DFT results

Task: estimate the r²SCAN+rVV10 result for tetragonal Y₅Te₄Se (I4/mmm).
Answer: resistivity × MFP, worst axis 154 ×10⁻¹⁶ Ω m²

Q: What does HSE give for hexagonal ScH₂Cl₃ (P6₃/mmc)?
A: The calculated band gap is 3.94 eV.

Q: What does r²SCAN give for tetragonal Ba₄HfTi₃O₁₂ (I4mm)?
A: The ab-plane hole mass is 1.1 m₀.

Q: What does r²SCAN+rVV10 give for RbKGeSeS2 (C2/m)?
A: The linear pressure coefficient of E_g is -10.4 meV/GPa, the calculated ∂E_g/∂(ln V) is 0.20 eV, the calculated a_V (lowest direct gap) is 0.34 eV and the bulk modulus of elasticity is 19.6 GPa.

Task: estimate the r²SCAN+rVV10 result for triclinic C₇H₆ClNS (P1̄).
Answer: per-atom electron population of the occupied S(3p) states 4.4, centre of gravity of the occupied S 3p states with respect to the top of the valence band -1.22 eV, per-atom electron population of the occupied Cl(3p) states 5.1 and centre of gravity of the occupied Cl 3p states with respect to the top of the valence band -3.54 eV

Task: estimate the r²SCAN result for trigonal Y₂ScP₃ (P3̄m1).
Answer: reflectance (λ = 450 nm) 36 %, reflectance (λ = 550 nm) 37 %, reflectance (λ = 633 nm) 38 % and reflectance (λ = 650 nm) 38 %

Task: estimate the r²SCAN result for monoclinic Na₂TiO₃ (C2/c).
Answer: n-type DOS effective mass 4.3 m₀, conduction-band effective DOS at 300 K 2.3e+20 cm⁻³, energy offset of the second conduction band from the first 0.33 eV, effective hole mass 2.7 m₀, effective hole mass for density of states calculations 2.9 m₀ and N_v at 300 K 1.3e+20 cm⁻³

Task: estimate the r²SCAN+U+rVV10 result for KScCrCl6 (C2/c).
Answer: calculated E_g (direct) 1.60 eV

Task: estimate the r²SCAN+U result for trigonal SrCo₂F₆ (P3̄1m).
Answer: net spin moment 0.67 μB per atom

Q: What does r²SCAN+rVV10 give for C14H12N4 (P-1)?
A: The nearest-neighbour H–N distance is 1.02 Å, the nearest-neighbour C–H distance is 1.08 Å, the nearest-neighbour C–N distance is 1.16 Å and the C–C nearest-neighbor distance is 1.38 Å.

Task: estimate the r²SCAN result for cubic NiPtCuZn (F4̄3m).
Answer: nearest-neighbour Ni–Cu distance 2.54 Å, nearest-neighbour Ni–Zn distance 2.54 Å and nearest-neighbour Pt–Cu distance 2.54 Å

Q: What does r²SCAN+U give for orthorhombic SrMn₃(PO₄)₃ (Imma)?
A: The average volume of strontium atoms by Bader partitioning is 18.1 Å^3, the average volume of manganese atoms by Bader partitioning is 9.4 Å^3, the average volume of phosphorus atoms by Bader partitioning is 2.8 Å^3 and the average volume of oxygen atoms by Bader partitioning is 15.0 Å^3.